Simulation summary

MS-PBEl run on triclinic Ga3AlSe2S2Te2 [P1, #1] (remark: doubtful: it includes the strain energy of another functional's geometry) finished: excess enthalpy over a mechanical mixture of Cc Ga2SeSTe and Cc Al2SeSTe = -4.579 meV per atom
MS-PBEl run on triclinic GaAl3Se2S2Te2 [P1, #1] (remark: doubtful: it includes the strain energy of another functional's geometry) finished: excess enthalpy over a mechanical mixture of Cc Ga2SeSTe and Cc Al2SeSTe = 4.223 meV per atom
MS-PBEl run on monoclinic GaAlSeSTe [Cc, #9] (remark: doubtful: it includes the strain energy of another functional's geometry) finished: excess enthalpy over a mechanical mixture of Cc Ga2SeSTe and Cc Al2SeSTe = 8.683 meV per atom